First-principles data

## V_O near the a-La<sub>2</sub>O<sub>3</sub>/a-SiO<sub>2</sub> interface, depth in a-SiO<sub>2</sub> = 0.3 Å, relative to interface 1
r2SCAN meta-GGA results
remark: one site in one model; the same calculation in HSE06 missed its lab check
transition level above valence band of amorphous La2O3 (+2/0): 1.79 eV